First-principles data

crystal; space group; case; functional; result
Cu2HgGeS2Se2; C2, No. 5; bismuth dopant on a selenium site (BiSe), on 1 of 8 sublattice sites; DFT (r2SCAN); "a 12.24 Å; lattice parameter b 5.650 Å; c lattice constant 5.687 Å; ⟨d⟩ from the doped site to its 4 NNs 2.683 Å; atomic volume change ΔΩ/Ω_0 1.865 %"
Cu2CdIn2Se5; P1, No. 1; neutral cadmium on the copper site (CdCu) (site 1 of 2), periodic cell with 30 atoms; DFT (r2SCAN); calculated highest occupied to lowest unoccupied eigenvalue gap 0.000 eV
Cu7GaSi2; I4/mmm, No. 139; -; MACE-MPA-0 (machine-learned potential); cell volume per atom 13.6 A^3/atom
Pb4S2SeTe; P-1, No. 2; bismuth dopant on a tellurium site (BiTe), on 1 of 4 sublattice sites; PET-MAD-S 1.6 (machine-learned potential); substitutional energy 1.50 eV